SrCaLaTaO6 (P21)
functional: HSE06
ΔEf: -3.27 eV atom⁻¹

SrSO4 (I41/a)
functional: HSE06
ΔEf: -2.28 eV atom⁻¹
measured: SrSO4 (Pnma): formation enthalpy = -1453.1 kJ/mol (298 K)

Ga4Li3SbTe6 (No. 146)
functional: r2SCAN
ΔEf: -0.67 eV atom⁻¹

Zn4Ca4As2Te3Se2 (No. 164)
functional: r2SCAN+rVV10
ΔEf: -1.19 eV atom⁻¹

Al6Zr20N15 (Amm2)
functional: PBEsol
ΔEf: -1.48 eV atom⁻¹

YCo2Ga (Pmma)
functional: r2SCAN
ΔEf: -0.34 eV atom⁻¹

Ga3O4 (No. 186)
functional: r2SCAN
ΔEf: -1.94 eV atom⁻¹

Ti2ZrO6 (No. 36)
functional: r2SCAN
ΔEf: -3.39 eV atom⁻¹